Computed values

r²SCAN gives amorphous SiO2/largely crystalline HfO2 with a mixed oxide layer of 75% Po and 25% Ga (remark: a learned potential made the glass) a thickness increment Δt of 2.873 angstrom and an excess energy per cation over the crystalline oxide of 0.011 eV.